Computed values

formula & system & functional & mean separation of the defect's hydrogen atom from 2 neighbouring hafnium atoms [Å] \\
\hline
baddeleyite-type hafnium dioxide & hydrogen interstitial defect (H_i), C1 geometry, q = -1 & RPBE at r2SCAN's lattice & 1.981 \\